First-principles data

At the r2SCAN level, beta-GaS [P63/mmc] shows a cohesive energy of 3.66 eV atom⁻¹.